Simulation summary

Al4In2PAs5 (Pm) was studied in PBE+D3(BJ) (remark: doubtful: it includes the strain energy of another functional's geometry), where its enthalpy of mixing ΔH_mix from the Pm end members In6PAs5 and Al6PAs5 equals 13.83 meV/atom.